Simulation summary

Q: What does r2SCAN meta-GGA give for Mo3Te4 (R-3)?
A: The r.m.s. velocity on the Fermi surface is 1.89 10⁵ m/s, the a-axis plasma frequency is 1.09 eV, the b-axis plasma energy ħω_p is 1.09 eV and the plasma frequency ω_p along c is 0.67 eV.